Simulation summary

adsorbed methanol on the bare (10$\bar{1}$0) surface of ruthenium (non-dissociative adsorption, θ = 1.09 nm⁻²) was studied in r2SCAN+rVV10, where its deformation energy of the substrate equals 0.02 eV, its molecular deformation energy on adsorption equals 0.02 eV, its interaction energy of the deformed adsorbate and surface equals -1.11 eV, its nonlocal vdW term of the adsorption energy equals -0.25 eV, its ΔE$_{ZPE}$ on adsorption equals 0.04 eV and its highest-frequency harmonic mode of the adsorbate equals 3628 cm⁻¹.

Within r2SCAN+rVV10, acetic acid adsorbed on bare Nb(110) (coverage 0.81 per nm², intact) (remark: at best metastable, as a reacted form is lower in r2SCAN+rVV10) is found to have a deformation energy of the substrate of 0.23 eV, a molecular deformation energy on adsorption of 3.55 eV, an interaction energy of the deformed adsorbate and surface of -6.32 eV and a nonlocal vdW term of the adsorption energy of -0.39 eV.

Within r2SCAN+rVV10, PH$_3$ on chlorinated α-Al$_2$O$_3$(0001) (terminal Cl: 5.1 nm⁻², bridging OH: 5.1 nm⁻²) (non-dissociative adsorption, θ = 0.73 nm⁻²) is found to have a deformation energy of the substrate of 0.29 eV, a molecular deformation energy on adsorption of 0.05 eV, an interaction energy of the deformed adsorbate and surface of -0.77 eV, a nonlocal vdW term of the adsorption energy of -0.21 eV, a ΔE$_{ZPE}$ on adsorption of 0.09 eV and a highest-frequency harmonic mode of the adsorbate of 2483 cm⁻¹.

Within r2SCAN+rVV10, GaMe3 adsorbed on Pt(111), with a quarter layer of O in fcc hollows (2×2) (coverage 0.94 per nm², intact) (remark: at best metastable, as a reacted form is lower in r2SCAN+rVV10) is found to have a deformation energy of the substrate of 0.06 eV, a molecular deformation energy on adsorption of 0.15 eV, an interaction energy of the deformed adsorbate and surface of -1.26 eV and a nonlocal vdW term of the adsorption energy of -0.52 eV.

Within r2SCAN+rVV10, hexafluorobutadiene adsorbed on bare In0.5Ga0.5As(110) (non-dissociative adsorption, θ = 0.69 nm⁻²) (remark: the alloy is an ordered stand-in) is found to have a deformation energy of the substrate of 1.12 eV, a molecular deformation energy on adsorption of 4.13 eV, an interaction energy of the deformed adsorbate and surface of -6.51 eV and a nonlocal vdW term of the adsorption energy of -0.42 eV.

Within r2SCAN+rVV10, H2 adsorbed on aminated monoclinic HfO2(001), with 3.8 bridging NH2 and 3.8 bridging OH per nm² (coverage 0.95 per nm², intact) (remark: the surface is metastable, as it has a lower form) is found to have a deformation energy of the substrate of 0.00 eV, a molecular deformation energy on adsorption of 0.00 eV, an interaction energy of the deformed adsorbate and surface of -0.13 eV, a nonlocal vdW term of the adsorption energy of -0.06 eV, a ΔE$_{ZPE}$ on adsorption of 0.08 eV and a highest-frequency harmonic mode of the adsorbate of 4312 cm⁻¹.

Within r2SCAN+rVV10, adsorbed BF$_3$ on hydroxylated bixbyite-type In$_2$O$_3$(111), 3.4 bridging OH/nm² (non-dissociative adsorption, θ = 0.56 nm⁻²) is found to have a deformation energy of the substrate of 0.47 eV, a molecular deformation energy on adsorption of 2.17 eV, an interaction energy of the deformed adsorbate and surface of -4.87 eV, a nonlocal vdW term of the adsorption energy of -0.25 eV, a ΔE$_{ZPE}$ on adsorption of 0.02 eV and a highest-frequency harmonic mode of the adsorbate of 1164 cm⁻¹.

Within r2SCAN+rVV10, OH adsorbed on bare IrO2(110) (coverage 0.83 per nm², intact) (remark: the program warned about an electronic state; the thin slab distorts) is found to have a deformation energy of the substrate of 0.22 eV, a molecular deformation energy on adsorption of 0.00 eV, an interaction energy of the deformed adsorbate and surface of -3.69 eV, a nonlocal vdW term of the adsorption energy of -0.13 eV, a ΔE$_{ZPE}$ on adsorption of 0.14 eV and a highest-frequency harmonic mode of the adsorbate of 3645 cm⁻¹.

Within r2SCAN+rVV10, PH$_3$ on fluorinated wurtzite ZnO(0001) (5.6 bridging F/nm²) (non-dissociative adsorption, θ = 0.92 nm⁻²) (remark: the slab has an unscreened polarization field; a bond of the surface opens) is found to have a deformation energy of the substrate of 0.46 eV, a molecular deformation energy on adsorption of 0.10 eV, an interaction energy of the deformed adsorbate and surface of -1.47 eV, a nonlocal vdW term of the adsorption energy of -0.18 eV, a ΔE$_{ZPE}$ on adsorption of 0.09 eV and a highest-frequency harmonic mode of the adsorbate of 2501 cm⁻¹.

Within r2SCAN+rVV10, ZrCp(NMe2)3 adsorbed on bare NiSi(010), in the setting Pnma, whose b is the shortest axis (non-dissociative adsorption, θ = 0.44 nm⁻²) (remark: partly dissociated, with a bond stretched by over 18%; the thin slab distorts; the surface is metastable, as it has a lower form) is found to have a deformation energy of the substrate of 0.37 eV, a molecular deformation energy on adsorption of 3.99 eV and an interaction energy of the deformed adsorbate and surface of -7.38 eV.

pyridine adsorbed on AlN(10-10), with one OH on each top Al and one H on each top N (non-dissociative adsorption, θ = 1.08 nm⁻²) was studied in r2SCAN+rVV10 (remark: the surface is metastable, as it has a lower form), where its deformation energy of the substrate equals 0.17 eV, its molecular deformation energy on adsorption equals 0.01 eV, its interaction energy of the deformed adsorbate and surface equals -0.78 eV and its nonlocal vdW term of the adsorption energy equals -0.27 eV.

PH$_3$ on GaN(0001) with H bonded to the outermost Ga layer, one free Ga site per four (non-dissociative adsorption, θ = 0.95 nm⁻²) was studied in r2SCAN+rVV10 (remark: the slab has an unscreened polarization field), where its deformation energy of the substrate equals 0.29 eV, its molecular deformation energy on adsorption equals 0.17 eV, its interaction energy of the deformed adsorbate and surface equals -1.80 eV, its nonlocal vdW term of the adsorption energy equals -0.22 eV, its ΔE$_{ZPE}$ on adsorption equals 0.09 eV and its highest-frequency harmonic mode of the adsorbate equals 2504 cm⁻¹.

SiH$_2$Cl$_2$ adsorbed on bare tetragonal SrTiO$_3$(001) with SrO termination (non-dissociative adsorption, θ = 0.83 nm⁻²) was studied in r2SCAN+rVV10 (remark: the real surface's reconstruction is left out; a bond of the surface opens), where its deformation energy of the substrate equals 1.28 eV, its molecular deformation energy on adsorption equals 3.33 eV, its interaction energy of the deformed adsorbate and surface equals -7.67 eV, its nonlocal vdW term of the adsorption energy equals -0.28 eV, its ΔE$_{ZPE}$ on adsorption equals 0.04 eV and its highest-frequency harmonic mode of the adsorbate equals 2211 cm⁻¹.

CF$_3$ precursor or gas species adsorbed on hydroxylated anatase TiO$_2$(001), terminal OH site density 4.7/nm² (non-dissociative adsorption, θ = 0.78 nm⁻²) was studied in r2SCAN+rVV10 (remark: a self-trapped state could be lower; the gap nearly closes, so it's sensitive to the cell and method; the real surface's reconstruction is left out; at best metastable, as a reacted form is lower in r2SCAN+rVV10; a bond of the surface opens), where its deformation energy of the substrate equals 2.39 eV, its molecular deformation energy on adsorption equals 0.24 eV, its interaction energy of the deformed adsorbate and surface equals -4.70 eV, its nonlocal vdW term of the adsorption energy equals -0.16 eV, its ΔE$_{ZPE}$ on adsorption equals 0.08 eV and its highest-frequency harmonic mode of the adsorbate equals 1291 cm⁻¹.

MoO2Cl2 adsorbed on bare Ni(100) (coverage 1.04 per nm², intact) was studied in r2SCAN+rVV10 (remark: at best metastable, as a reacted form is lower in r2SCAN+rVV10), where its deformation energy of the substrate equals 0.29 eV, its molecular deformation energy on adsorption equals 1.82 eV, its interaction energy of the deformed adsorbate and surface equals -5.17 eV, its nonlocal vdW term of the adsorption energy equals -0.58 eV, its ΔE$_{ZPE}$ on adsorption equals -0.01 eV and its highest-frequency harmonic mode of the adsorbate equals 710 cm⁻¹.

Within r2SCAN+rVV10, O3 adsorbed on bare rutile GeO2(110) (coverage 0.93 per nm², intact) is found to have a deformation energy of the substrate of 0.16 eV, a molecular deformation energy on adsorption of 0.04 eV, an interaction energy of the deformed adsorbate and surface of -1.06 eV, a nonlocal vdW term of the adsorption energy of -0.26 eV, a ΔE$_{ZPE}$ on adsorption of 0.05 eV and a highest-frequency harmonic mode of the adsorbate of 1127 cm⁻¹.

ruthenocene on clean Cu(110) (non-dissociative adsorption, θ = 0.93 nm⁻²) was studied in r2SCAN+rVV10 (remark: partly dissociated, with a bond stretched by over 18%), where its deformation energy of the substrate equals 0.25 eV, its molecular deformation energy on adsorption equals 5.38 eV, its interaction energy of the deformed adsorbate and surface equals -6.70 eV and its nonlocal vdW term of the adsorption energy equals -1.01 eV.

Within r2SCAN+rVV10, SiH$_2$Cl$_2$ adsorbed on Br-terminated Si(100)-(2×1) with one Br per dimer atom (non-dissociative adsorption, θ = 0.85 nm⁻²) is found to have a deformation energy of the substrate of 0.00 eV, a molecular deformation energy on adsorption of 0.00 eV, an interaction energy of the deformed adsorbate and surface of -0.27 eV, a nonlocal vdW term of the adsorption energy of -0.18 eV, a ΔE$_{ZPE}$ on adsorption of 0.01 eV and a highest-frequency harmonic mode of the adsorbate of 2286 cm⁻¹.

CF$_2$ on bare Ge(111)-(2×2) featuring adatoms and rest atoms (non-dissociative adsorption, θ = 0.60 nm⁻²) was studied in r2SCAN+rVV10 (remark: at best metastable, as a reacted form is lower in r2SCAN+rVV10; a bond of the surface opens), where its deformation energy of the substrate equals 1.16 eV, its molecular deformation energy on adsorption equals 0.23 eV, its interaction energy of the deformed adsorbate and surface equals -3.35 eV, its nonlocal vdW term of the adsorption energy equals -0.13 eV, its ΔE$_{ZPE}$ on adsorption equals 0.07 eV and its highest-frequency harmonic mode of the adsorbate equals 1003 cm⁻¹.

CF$_2$/RuO$_2$(110), clean surface (non-dissociative adsorption, θ = 0.85 nm⁻²) was studied in r2SCAN+rVV10 (remark: the slab's magnetism is unchecked; the slab's magnetism is probably much exaggerated), where its deformation energy of the substrate equals 1.19 eV, its molecular deformation energy on adsorption equals 0.13 eV, its interaction energy of the deformed adsorbate and surface equals -4.28 eV, its nonlocal vdW term of the adsorption energy equals -0.25 eV, its ΔE$_{ZPE}$ on adsorption equals 0.11 eV and its highest-frequency harmonic mode of the adsorbate equals 1079 cm⁻¹.

adsorbed methanol on the bare (0001) surface of rhenium (non-dissociative adsorption, θ = 0.95 nm⁻²) was studied in r2SCAN+rVV10, where its deformation energy of the substrate equals 0.05 eV, its molecular deformation energy on adsorption equals 0.02 eV, its interaction energy of the deformed adsorbate and surface equals -0.96 eV, its nonlocal vdW term of the adsorption energy equals -0.26 eV, its ΔE$_{ZPE}$ on adsorption equals 0.05 eV and its highest-frequency harmonic mode of the adsorbate equals 3695 cm⁻¹.

Within r2SCAN+rVV10, CoCp2 adsorbed on fluorinated monoclinic ZrO2(-111), with 18.0 F per nm² (coverage 0.75 per nm², intact) (remark: the gap nearly closes, so it's sensitive to the cell and method; the surface is metastable, as it has a lower form; a bond of the surface opens) is found to have a deformation energy of the substrate of 1.24 eV, a molecular deformation energy on adsorption of 0.27 eV, an interaction energy of the deformed adsorbate and surface of -2.66 eV and a nonlocal vdW term of the adsorption energy of -0.41 eV.